[PET-MAD-S 1.6 (machine-learned potential)] Cu2AlBS4 [I-4], (100) surface, 10.1 Å film: specific surface energy = 1.2 J/m2
[GGA-PBEsol] ScPd2In2(0001) slab [P-3m1, no. 164], 16.4 Å film: near-Fermi-level density of states (DOS, window half-width ≈ 0.2 eV) = 0.406 states/eV per atom
[r²SCAN] YSc2RhAl3Si2 [Amm2, no. 38], neutral Sc-site vacancy (V(Sc)), 36-atom cell: average outward breathing displacement of the defect's nearest neighbours = -0.016 Å, largest displacement of a host atom = 0.154 Å
[r²SCAN] IrCoNi2Al4(100) slab [I4mm, no. 107], 4.0 Å film: specific surface energy = 2.1 J/m2
[GGA-PBEsol] LaRuPdSi2 [I-4m2, no. 119]: cell volume per atom = 17 A^3/atom
[r²SCAN+SOC] Mg2Ir3Zn3(010) slab [Amm2, no. 38], 5.9 Å film: computed electronic band gap = 0.0 eV
[r²SCAN+SOC] Ag2CuIn4(110) slab [C2/m, no. 12], 12.2 Å film: work function Φ = 4.1 eV
[r²SCAN+rVV10] Al8C3N4 [R-3m, no. 166], Cu-for-Al substitution (Cu(Al)) (next to 1 C and 3 N), 1 in 24 (remark: doubtful: it includes the strain energy of another functional's geometry): substitution energy = 4.9 eV
[HSE] Cd2STe [Pmn21, no. 31]: lattice parameter a = 4.396 Å, b = 8.837 Å, lattice constant c = 6.177 Å, crystallographic density D_x = 5.321 g cm⁻³, average nearest-neighbour interatomic distance = 2.619 Å, smallest interatomic separation = 2.549 Å
[SCAN+rVV10] Ag6Zn6Sn [C2/m, no. 12], neutral Zn-site vacancy (V(Zn)) (site 2 of 3), 26-atom cell, from the pure elements (remark: doubtful: it includes the strain energy of another functional's geometry): formation energy E_f = 0.8 eV
[HSE12s] CaY3Zr2N6(100) slab [C2/m, no. 12], 7.1 Å film: computed electronic band gap = 0.0 eV
[r²SCANh] Na2TlAs [P21/m, no. 11]: computed maximum gap around the Fermi energy = 0.902 eV, computed electronic gap between occupied and empty levels = 0.902 eV